Compound & Symmetry & Theory & Calculated minimum direct band gap [eV] & Calculated band gap with SOC [eV] \\
\hline
Zn₃BeSe₄ & No. 215 & HSE & 3.05 & 2.91 \\